Simulation summary

## monoclinic Na₃Y₃I₂Br₁₀ (P2/m)
DFT (PBE) results
density: 2.66 g/cm³
energy above competing phases: 22 meV/atom
cohesive energy: 3.51 eV/atom

## triclinic SbClF₈ (P1̄)
r2SCAN+rVV10 results
density: 3.67 g/cm³
energy above competing phases: -46 meV/atom
cohesive energy: 2.93 eV/atom
lab value: density 3.28 g/cm³ (single crystal, X-ray density, X-ray diffraction)

## Mg3VO4 (P4/mmm)
r2SCAN meta-GGA results
density: 4.11 g/cm³
energy above competing phases: 19 meV/atom
cohesive energy: 5.42 eV/atom

## orthorhombic zirconium monosilicide (ZrSi) (Pnma)
DFT (PBE) results
density: 5.59 g/cm³
energy above competing phases: -89 meV/atom
cohesive energy: 6.32 eV/atom
states at Fermi level: 0.30 per eV per atom
lab value: ZrSi (phase not stated): density 5.56 g/cm³ (X-ray)

## triclinic S₄O₅F₈ (P1)
PBE+D3 results
density: 2.11 g/cm³

## Mn3Cu3SiP2 (P-62m)
r2SCAN meta-GGA results
density: 6.20 g/cm³
cohesive energy: 3.96 eV/atom
states at Fermi level: 0.267 per eV per atom

## monoclinic KMnSe₂ (potassium manganese selenide) (C2/c)
DFT (PBE) results
density: 3.54 g/cm³
cohesive energy: 3.29 eV/atom

## CsAgO (I4/mmm)
DFT (PBE) results
density: 4.99 g/cm³
cohesive energy: 2.90 eV/atom
lab value: CsAgO (KAgO type, I-4): density 5.1 g/cm³ (directly measured density)

## orthorhombic CoFeVO₄ (cobalt iron vanadium oxide) (Imma)
r2SCAN meta-GGA results
density: 5.25 g/cm³
energy above competing phases: -4 meV/atom
cohesive energy: 5.55 eV/atom

## trigonal intermetallic Co₃ZnAl₂ (P3̄m1)
r2SCAN meta-GGA results
density: 7.26 g/cm³
energy above competing phases: 56 meV/atom
cohesive energy: 4.12 eV/atom
states at Fermi level: 0.26 per eV per atom

## triclinic K₃In₇Cl₁₀ (potassium indium chloride) (P1)
DFT (PBEsol) results
density: 3.24 g/cm³

## hexagonal intermetallic RbSn₂ (P6₃/mmc)
r2SCAN meta-GGA results
density: 4.58 g/cm³
cohesive energy: 2.65 eV/atom
states at Fermi level: 0.51 per eV per atom

## KV2O4 (C2/m)
DFT (PBE) results
density: 3.59 g/cm³
energy above competing phases: 66 meV/atom
cohesive energy: 5.67 eV/atom
states at Fermi level: 0.66 per eV per atom

## Nb3Tl (Pm-3n)
r2SCAN meta-GGA results
density: 10.63 g/cm³
energy above competing phases: 137 meV/atom
cohesive energy: 5.21 eV/atom
states at Fermi level: 1.41 per eV per atom

## Nb3Ni8Al5 (Pm-3m)
DFT (PBE) results
density: 6.93 g/cm³
cohesive energy: 5.22 eV/atom
states at Fermi level: 0.81 per eV per atom

## tetragonal TlAg₅Se₃ (thallium silver selenide) (P4/nbm)
r2SCAN+rVV10 results
density: 8.44 g/cm³
energy above competing phases: 3 meV/atom
cohesive energy: 3.10 eV/atom

## monoclinic KLiNi₂O₄ (potassium lithium nickel oxide) (C2/m)
r2SCAN meta-GGA results
density: 4.75 g/cm³
energy above competing phases: 64 meV/atom
cohesive energy: 4.27 eV/atom

## trigonal Cu₃Zn₂V₂O₁₀ (copper zinc vanadium oxide) (P3̄m1)
r2SCAN meta-GGA results
density: 3.27 g/cm³
cohesive energy: 4.77 eV/atom

## Na2CoP2O7 (P-1)
r2SCAN meta-GGA results
density: 3.36 g/cm³
energy above competing phases: 24 meV/atom
cohesive energy: 5.01 eV/atom

## tetragonal MgH₂P₂O₅ (I4₁)
DFT (PBE) results
density: 0.88 g/cm³
cohesive energy: 4.68 eV/atom

## BaMn2H2 (C2/m)
r2SCAN meta-GGA results
density: 4.63 g/cm³
cohesive energy: 2.54 eV/atom
states at Fermi level: 0.358 per eV per atom

## monoclinic Bi₂Hf₅S₁₃ (bismuth hafnium sulfide) (C2/m)
r2SCAN+rVV10 results
density: 5.96 g/cm³
energy above competing phases: 106 meV/atom
cohesive energy: 5.29 eV/atom

## triclinic Li₂Fe₂(SO₄)₂F₃ (P1)
r2SCAN+U results
density: 3.08 g/cm³

## cubic intermetallic MgFeRh₂ (Fm3̄m)
r2SCAN meta-GGA results
density: 8.56 g/cm³
energy above competing phases: 14 meV/atom
cohesive energy: 4.71 eV/atom
states at Fermi level: 0.44 per eV per atom

## orthorhombic MnFe₃B₂ (manganese iron boride) (Fmm2)
r2SCAN meta-GGA results
density: 7.23 g/cm³
energy above competing phases: 40 meV/atom
cohesive energy: 5.17 eV/atom
states at Fermi level: 0.51 per eV per atom

## monoclinic KCuCr₂S₄ (potassium copper chromium sulfide) (C2)
r2SCAN meta-GGA results
density: 3.87 g/cm³
energy above competing phases: 49 meV/atom
cohesive energy: 3.93 eV/atom

## cubic intermetallic GdOsGa₃ (Pm3̄m)
r2SCAN meta-GGA results
density: 10.49 g/cm³
energy above competing phases: 11 meV/atom
cohesive energy: 4.65 eV/atom
states at Fermi level: 0.40 per eV per atom

## N2S5O4I4 (C2)
r2SCAN+D3 results
density: 2.95 g/cm³

## monoclinic Mn₂Si₂O₇ (Cm)
r2SCAN+U results
density: 3.79 g/cm³

## orthorhombic Ca₂VO₄ (calcium vanadium oxide) (Cmce)
r2SCAN meta-GGA results
density: 3.92 g/cm³
cohesive energy: 5.96 eV/atom
states at Fermi level: 0.251 per eV per atom

## tetragonal Ba₂Mg₁₀Ge₇ (barium magnesium germanide) (I4/mmm)
r2SCAN meta-GGA results
density: 3.88 g/cm³
energy above competing phases: 2 meV/atom
cohesive energy: 3.01 eV/atom
states at Fermi level: 0.07 per eV per atom

## orthorhombic LiNiSbO₄ (Imma)
r2SCAN meta-GGA results
density: 5.35 g/cm³
energy above competing phases: 4 meV/atom
cohesive energy: 4.53 eV/atom